Task: estimate the ωB97M-V/C-PCM//B3LYP-D4 result for Si–Si bond rupture in aqueous medium with F⁻ as the etching species (silicon represented by the cluster Si(OH)2F–SiH3) (extra explicit waters: 3, etchant: 1 M, mechanism: associative) (remark: this method missed its lab check; the change with temperature is unreliable).
Answer: log10 of the Eyring rate per bond in s⁻¹ (80 °C, 1 mol/L of etchant) 5.6

Task: estimate the LC-ωPBE-D3(BJ)/SMD//B3LYP-D4 result for Si–H bond cleavage in Si(OH)F2-H by HF2⁻ in aqueous solution (extra explicit waters: 3, etchant: 1 M, mechanism: associative) (remark: this method missed its lab check; the change with temperature is unreliable).
Answer: log10 of the Eyring rate per bond in s⁻¹ (80 °C, 1 mol/L of etchant) 4.3

Task: estimate the r2SCAN-D4/SMD//B3LYP-D4 result for neutral Si–C bond hydrolysis in Si(NH2)3–CH2SiH3 (SiCN cluster model) in water (model with 3 extra explicit waters, reacting associatively in pure water) (remark: this method missed its lab check; the change with temperature is unreliable; probably overstates the barrier, as another protonated group would leave first).
Answer: log10 of the Eyring rate per bond in s⁻¹ (80 °C, in pure water) -6.4 and log10 of the Eyring rate per bond in s⁻¹ (160 °C, in pure water) -3.1

Q: What does LC-ωPBE-D3(BJ)/SMD//B3LYP-D4 give for the aqueous oxidation of the Si-Ge bond of Si(GeH3)2(OH)-GeH3 (a cluster model of SiGe) by peracetic acid (3 further explicit waters, etchant at 1 mol/L, multistep oxidation) (remark: this method missed its lab check; the change with temperature is unreliable; ωB97M-V's barriers for Ge and SiGe are far above those from measured etch rates)?
A: The log10 of the Eyring rate per bond in s⁻¹ (80 °C, 1 mol/L of etchant) is -4.7.